Simulation summary

rev-vdW-DF2 gives Mo(321) with adsorbed cyclo-CH₂CH₂CH₂CH₂CH₂CH₂ (remark: this method missed its lab check on binding energies) a free energy of adsorption with harmonic vibrational contributions at 200 °C and 10 Pa of 0.44 eV, a free energy of adsorption with harmonic vibrational contributions at 300 °C and 10 Pa of 0.67 eV and a free energy of adsorption with harmonic vibrational contributions at 400 °C and 10 Pa of 0.90 eV.

DFT (r2SCAN) predicts that cleavage along the (110) plane of PbTe (lead monotelluride) (Fm3̄m) (cleaved between atomic layers 2.31 Å apart, each surface terminated by both Pb and Te) (remark: not checked against measurements) has a Griffith work of fracture after relaxation in a 1×1 in-plane cell (both fracture surfaces together) of 0.727 J/m2, a rigid decohesion energy (sum over both surfaces, no relaxation) of 0.951 J/m2, a peak tensile stress in unrelaxed cleavage of 5.49 GPa, an opening displacement at peak traction of 0.66 Å and a rigid decohesion energy per bond crossing the cleavage plane of 0.45 eV.

r2SCAN-D4//ωB97X-D3(BJ) gives the gas-phase dissociation SnH2Ph → SnH2 + Ph (remark: not checked against measurements) a bond dissociation energy at 0 K of 2.11 eV.

r2SCAN+rVV10 + harmonic transition-state theory on rescaled rev-vdW-DF2 geometries and vibrations predicts that inward diffusion of H at the Si-terminated tetragonal WSi2(112) surface (the most weakly bound atom of an adsorbed layer of 9.7 H atoms/nm² (8 per cell), with the others left on the surface, from its most stable site up to 2.15 Å deep to that 2.15 to 4.3 Å deep, no tunneling) (remark: not checked against measurements) has a base-10 logarithm of the rate constant in s⁻¹ at 200 °C of 10.0, a base-10 logarithm of the rate constant in s⁻¹ at 300 °C of 10.6 and a base-10 logarithm of the rate constant in s⁻¹ at 400 °C of 11.0.

PBEsol on rescaled r2SCAN geometries gives a freestanding 2.95 nm thick membrane with (110) surface orientation, made of RuAl (ruthenium monoaluminide) (Pm3̄m) (14-atomic-layer slab, ordered F adsorption on the top side at a coverage of 7.9 × 10¹⁴ atoms/cm², conduction along [001] at 300 K) (remark: not checked against measurements; functionals differ widely on its moments) a Sharvin conductance per width GSh/W at a Fermi-level offset of -0.2 eV of 46.6 G₀/nm, a Sharvin conductance per width GSh/W at a Fermi-level offset of -0.1 eV of 46.2 G₀/nm, a Sharvin conductance per width GSh/W at a Fermi-level offset of +0.1 eV of 42.2 G₀/nm and a Sharvin conductance per width GSh/W at a Fermi-level offset of +0.2 eV of 38.1 G₀/nm.

r2SCAN+rVV10 gives a full inhibitor layer of diethyl sulfide (bound by Et2S → C2H5S* + C2H5*) on pristine (100) surface of TiN (surface cell area 1.78 nm², 2.2 molecules nm⁻²) a largest pinhole diameter after desorption of the least strongly bound molecule of 4.2 Å, a fractional coverage based on van der Waals radii of 0.86, a maximum pinhole diameter of 1.8 Å and a mean thickness of the molecular layer, from the surface to each molecule's top atom of 4.5 Å.

DFT (r2SCAN) predicts that the (110) antiphase boundary in InP (indium monophosphide) (F4̄3m) (after in-plane rigid-body translation from the ideal structure, 3% tensile strain normal to the plane, including work against the constant stress, fault spacing 30 Å) (remark: not checked against measurements) has a calculated BGN of 0.325 eV, a valence band maximum relative to that of the perfect crystal of 0.291 eV and a conduction-band-edge shift with respect to the defect-free crystal, ΔE_CBM of -0.034 eV.

PBEsol on rescaled r2SCAN geometries gives a freestanding 1.07 nm thick membrane with (111) surface orientation, made of NiAl (nickel monoaluminide) (Pm3̄m) (13 atomic layers thick, Al-terminated top and bottom, top side covered with 7.1 ordered F adatoms per nm², current in the [101̄] direction at 300 K) (remark: not checked against measurements) a ballistic conductance divided by width (Gb/W) of 9.46 G₀/nm, a Sharvin conductance per unit area of 0.682 ×10¹⁵ S/m², a ballistic conductance per unit area relative to bulk of 0.661, a conductivity relative to bulk at the same constant relaxation time of 0.536 and a ballistic conductance ratio G/G_clean (same crystallographic direction) of 0.998.